Calculated properties

## triclinic C8H11ClOPtS (space group #2)
r²SCAN+rVV10 results
energy above the convex hull: 206 meV per atom
energy of cohesion: 4.54 eV per atom
mass density: 2.62 g/cm3
ΔH_f (incl. SOC): -0.158 eV per atom

## hexagonal SrAlSn (space group #194)
DFT-r2SCAN results
density of states at the Fermi level with spin-orbit coupling: 0.16 per eV per atom